W2MoS6 (P-6m2); r2SCAN meta-GGA; powder SHG coefficient 8.82 pm/V; largest second-harmonic generation d coefficient for all-parallel polarisations 12.8 pm/V; Miller's delta 0.010 pm/V
hexagonal AsBaGaO (P6_3mc); r2SCAN meta-GGA; powder SHG coefficient 1.72 pm/V; largest second-harmonic generation d coefficient for all-parallel polarisations 2.05 pm/V; Miller's delta 0.006 pm/V
orthorhombic OPScSr (Pmc2_1); r2SCAN meta-GGA; powder SHG coefficient 13.0 pm/V; largest second-harmonic generation d coefficient for all-parallel polarisations 28.0 pm/V; Miller's delta 0.144 pm/V
monoclinic CsLiSO3·2H2O (Cm); r2SCAN meta-GGA; powder SHG coefficient 0.84 pm/V; largest second-harmonic generation d coefficient for all-parallel polarisations 1.43 pm/V; Miller's delta 0.313 pm/V
cubic CaH6IrNa (F-43m); r2SCAN meta-GGA; powder SHG coefficient 3.84 pm/V; largest second-harmonic generation d coefficient for all-parallel polarisations 5.25 pm/V; index of refraction (n) 1.913; Miller's delta 0.204 pm/V
rhombohedral In7S10 (R32); r2SCAN meta-GGA; powder SHG coefficient 3.11 pm/V; largest second-harmonic generation d coefficient for all-parallel polarisations 4.50 pm/V; Miller's delta 0.036 pm/V
orthorhombic GeO (P2_12_12_1); r2SCAN meta-GGA; powder SHG coefficient 1.30 pm/V; largest second-harmonic generation d coefficient for all-parallel polarisations 1.78 pm/V; Miller's delta 0.008 pm/V
cubic Ag4F7Rh (F-43m); r2SCAN meta-GGA; powder SHG coefficient 2.17 pm/V; largest second-harmonic generation d coefficient for all-parallel polarisations 2.97 pm/V; index of refraction (n) 1.864; Miller's delta 0.143 pm/V
HfO2 (Pca21); r2SCAN meta-GGA; powder SHG coefficient 3.79 pm/V; largest second-harmonic generation d coefficient for all-parallel polarisations 6.80 pm/V; Miller's delta 0.075 pm/V
orthorhombic S4SnSr3 (Pmm2); r2SCAN meta-GGA; powder SHG coefficient 162 pm/V; largest second-harmonic generation d coefficient for all-parallel polarisations 288 pm/V; Miller's delta 0.891 pm/V
wurtzite BAs (P63mc); r2SCAN meta-GGA; powder SHG coefficient 5.47 pm/V; largest second-harmonic generation d coefficient for all-parallel polarisations 10.3 pm/V; Miller's delta 0.010 pm/V
MgGa2Te4 (I-4); r2SCAN meta-GGA; powder SHG coefficient 61.1 pm/V; largest second-harmonic generation d coefficient for all-parallel polarisations 83.5 pm/V; Miller's delta 0.200 pm/V